Simulation summary

| Compound | Symmetry | Method | Remark | Result |
|---|---|---|---|---|
| Ir2HfIn | No. 139 | r2SCAN, for its lowest face | - | surface energy 1.73 J/m²; work function 4.40 eV |
| β-Al0.25Ga1.75O3/β-Al0.5In0.25Ga1.25O3 on β-Ga2O3(010) | - | a dielectric-dependent hybrid with spin–orbit coupling | - | electron barrier from the first layer into the second 0.000949 eV; calculated first layer's gap 5.24 eV; calculated second layer's gap 5.17 eV |
| face-centered cubic Pt(111)/hexagonal PbI2(0001) interface | - | r2SCAN+rVV10 | - | shortest distance across 2.74 Å; interface dipole 1.19 eV |
| Sc4Ta2W2Co11 | R-3m | r²SCAN | - | volume 13.8 Å³ per atom |
| orthorhombic CaTiO3(010)/hexagonal ZnO(11-20) interface | - | r2SCAN+rVV10 | - | work of separation 2.29 J/m²; shortest distance across 1.94 Å; interface dipole 0.0879 eV |
| CaCo2O4 | No. 59 | PBEsol | - | calculated band gap 0.89 eV |
| ZrSi2 deposited on InGaAs2(001) | - | r2SCAN with HSE06 band edges | this method failed a lab check: a barrier's change between two contacts on one III–V crystal; this method failed a lab check: a barrier's change between two nitrides or other such compounds on Si or Ge | electron barrier 0.152 eV; hole barrier 0.367 eV |
| CsLaO2 | R-3m | HSE06 | - | calculated least direct gap 3.98 eV; calculated band gap with spin-orbit coupling 3.90 eV |
| Pd(001)/ZrSiO4(100) | - | r2SCAN+rVV10 | this method failed a lab check: a work of adhesion's change between two substrates | work of separation 1.06 J/m²; work of adhesion (at most twice the metal's surface energy) 1.06 J/m²; contact angle 120 degrees |
| normal spinel Mg2SnO4 | - | DD-r2SCANH with spin-orbit coupling | - | calculated band gap 5.19 eV |
| cubic PbS(110)/monoclinic ScTaO4(110) interface | - | r2SCAN+rVV10 | - | work of separation 0.549 J/m²; shortest distance across 2.38 Å; interface dipole -0.111 eV |
| Im-3m Fe(110) on P21/c La2SiO5(100) | - | r2SCAN+rVV10 | this method failed a lab check: work of separation | work of separation 1.28 J/m² |